[vdW-DF3-opt1] Sr2Al2Si2P3N3 (P1, no. 1) (remark: doubtful: it includes the strain energy of another functional's geometry): ΔE_mix vs. P21 SrAlSiN3 and P21 SrAlSiP3 = 69.67 meV per atom